First-principles data

We ran ωB97X-D3(BJ) on gaseous W(CH3N(CH3)NH)Cl4 and found that its dipole moment μ is 8.11 D.
We ran harmonic transition-state theory on RPBE//rev-vdW-DF2 on H₂O* dissociation to OH* + H* on F/Ir(111) with 13.6 F atoms/nm² (A = 1.03 nm²) (remark: any barrier to entering the layer is left out) and found that its log10 of the probability of reaction per impinging gas molecule at 300 °C, provided the layer does not block it is -9.4.
When the elementary step SiN* → N* + Si* on the Si-terminated TaSi₂(101̄2) slab is calculated with optB88-vdW//rev-vdW-DF2 (remark: the same calculation in rev-vdW-DF2 missed its lab check), the activation energy from the adsorbed reactant is 0.98 eV.
We ran r2SCAN+rVV10 on the reaction [C4H9O3P]H* + Hf(NMe2)4 → [C4H9O3P]Hf(NMe2)3* + HNMe2 (Hf(NMe2)4 = tetrakis(dimethylamido)hafnium) at a full inhibitor layer of butylphosphonic acid (bound by BuPO3H2 + OH* → PC4H10O3* + H2O; 3.4 per nm²) on a-SiO₂ with a surface OH coverage of 4.1 per nm² (supercell area of 1.45 nm²) (remark: not checked against measurements; one patch of a glass that a learned potential made; the slab has a lower form; the top may be a constrained point on the way into the layer) and found that its E_TS relative to the separated reactants is -0.57 eV.